Simulation summary

revPBE predicts that cobalt monosilicide (Fm3̄m, no. 225) (remark: doubtful: it includes the strain energy of another functional's geometry) has an energy difference ΔE with respect to the P213 phase of 699.9 meV atom⁻¹.
PBE predicts that alpha-cristobalite SiO2 (P41212) has an energy difference ΔE with respect to the P213 phase of -2.23 meV atom⁻¹.
PBEsol gives RuSi (F-43m) (remark: doubtful: it includes the strain energy of another functional's geometry) an energy difference ΔE with respect to the P213 phase of 1115 meV atom⁻¹.